PET-OMat-S (machine-learned potential) predicts that ordered In0.4Ga0.4Al0.2P (010) in Imm2 (6.0 Å film) has a surface formation energy of 0.73 J m⁻².
PBE gives the (100) surface of AuCuBi in P4/nmm (4.2 Å film) (remark: doubtful: it includes the strain energy of another functional's geometry) a surface formation energy of 0.60 J m⁻².
PET-OMat-S (machine-learned potential) predicts that tetragonal rutile VO2 (001) (5.6 Å film) has a surface formation energy of 1.23 J m⁻².
r²SCAN gives the (010) surface of Ti5VC6 in C2/m (4.5 Å film) (remark: doubtful: it includes the strain energy of another functional's geometry) a surface formation energy of 3.88 J m⁻².
PBEsol predicts that Ge3Si2C (11-20) in P3m1 (3.7 Å film) has a surface formation energy of 0.74 J m⁻².
LDA gives TiTa2C3 (001) in Immm (14.0 Å film) (remark: doubtful: it includes the strain energy of another functional's geometry) a surface formation energy of 4.17 J m⁻².
SevenNet-0 (machine-learned potential) gives ordered InP0.5Sb0.5 (11-20) in R3m (8.7 Å film) a surface formation energy of 0.32 J m⁻².
r²SCAN predicts that CdZn2Mg3O6 (10-10) in P31m (10.0 Å film) has a surface formation energy of 1.29 J m⁻².
r²SCAN predicts that ordered Cd0.5Hg0.5Se0.5Te0.5 (11-20) in P3m1 (4.6 Å film) has a surface formation energy of 0.16 J m⁻².
r²SCAN gives cubic BiNa3 (110) (10.8 Å film) a surface formation energy of 0.37 J m⁻².
PET-OMat-S (machine-learned potential) gives the (001) face of TiO2(B) (18.8 Å film) a surface formation energy of 0.39 J m⁻². As measured, TiO2 (rutile, P42/mnm) has a mean surface energy of 2.2 J/m² (surface enthalpy).
r²SCAN+rVV10 gives VTiCN (110) in P4/mmm (8.3 Å film) (remark: doubtful: it includes the strain energy of another functional's geometry) a surface formation energy of 1.75 J m⁻².
SevenNet-l3i5 (machine-learned potential) gives Al6FeMo (010) in C2/m (5.5 Å film) a surface formation energy of 1.47 J m⁻².
r²SCAN+D4 predicts that alpha-SrSi2 (001) (6.5 Å film) has a surface formation energy of 1.00 J m⁻².
PET-OMat-S (machine-learned potential) gives AlAs (110) (14.2 Å film) a surface formation energy of 0.71 J m⁻².
SevenNet-l3i5 (machine-learned potential) gives hcp Co (10-10) (6.5 Å film) a surface formation energy of 2.22 J m⁻². In experiments on Co (β (HCP), P63/mmc), the mean surface energy is 2.1 J/m².